DFT results

| crystal | case | method | remark | result |
|---|---|---|---|---|
| Ta at the Σ19 (116)[1-10] symmetric tilt grain boundary in bcc Mo | one solute atom per 0.61 nm² | r²SCAN | not checked against measurements | energy change on moving the solute from a substitutional site in bulk Mo to the free-surface site where cleavage leaves it 0.21 eV |
| Ru at the Mo(110)/TiN(001) coincidence interface | one impurity atom per 0.84 nm², near-coincidence match of 12:10 surface cells, in-plane rotation 26.2°, misfit accommodated by straining TiN -1.9% and -4.1% | r²SCAN | not checked against measurements; an idealized interface, with no sites tried inside the TiN; the fracture surfaces are metastable | solute segregation energy to the free Mo fracture surface relative to a substitutional site in bulk Mo (negative if bound) -1.11 eV |